Simulation summary

1. HfMoS4 (space group R3m): HSE06+D3(BJ) volume 19 Å³/atom
2. CTiV (space group P-3m1), 2 + 2 superlattice: r2SCAN meta-GGA volume 12 Å³/atom
3. TiRuAu2 (space group P4/mmm): HSE06 hybrid DFT volume 16 Å³/atom
4. Hf3TaC (space group Pm-3m): SevenNet-l3i5 (machine-learned potential) volume 19 Å³/atom
5. Mg3BeH4F4 (space group C2): PET-MAD-S 1.6 (machine-learned potential) volume 17 Å³/atom
6. SrCuZn2Ga (space group Imm2): PBEsol+D3(BJ) volume 18 Å³/atom
7. ZrV3C4 (space group Pm-3m): r2SCAN meta-GGA volume 10 Å³/atom
8. Ga2AlP2As (space group P-3m1), under 4.5 GPa: DFT (PBEsol) volume 16 Å³/atom
9. Cd3ZnSeTe3 (space group R3m), -1.5% equibiaxial strain in (10-10): HSE06 hybrid DFT volume 32 Å³/atom
10. Na2CuPS4 (space group I-4): HSEsol volume 20 Å³/atom
11. Mn4S3Te (space group Cm): r2SCAN meta-GGA (remark: not the ground state) volume 25 Å³/atom
12. Sn2Si3C3 (space group Pm): r2SCAN meta-GGA volume 15 Å³/atom